Ac₂BiO₂(101) slab (I4/mmm)
functional: r²SCAN
E_vac − E_F: 3.47 eV

CaCu₃Se₃(11-23) slab (R-3)
functional: r²SCAN
E_vac − E_F: 4.86 eV

MgZn2-type YRe₂(0001) slab
functional: r²SCAN+rVV10
E_vac − E_F: 2.74 eV

Heusler LuCu2In (Fm-3m), (110) surface
functional: r²SCAN
E_vac − E_F: 3.86 eV

ordered Hg₀.₅Cd₁.₅Pb(10-14) slab (R-3m)
functional: r²SCAN
E_vac − E_F: 3.92 eV

Ba₂SrPd(120) slab (Pnma)
functional: r²SCAN
E_vac − E_F: 2.34 eV

211 MAX phase V₂AlC(10-10) slab
functional: r²SCAN
E_vac − E_F: 4.31 eV

B2 RhGa(211) slab (Pm-3m)
functional: r²SCAN
E_vac − E_F: 4.70 eV

Ti₂V₂C₃(101) slab (C2/m)
functional: PBEsol
E_vac − E_F: 4.12 eV

ScRuP (Pnma), (210) surface
functional: r²SCAN
E_vac − E_F: 4.07 eV

Zr₅Sb₃S(0001) slab (P6₃/mcm)
functional: r²SCAN+rVV10
E_vac − E_F: 3.44 eV

Zr4TiSiSb2 (I4/mcm), (110) surface
functional: PBEsol
E_vac − E_F: 4.00 eV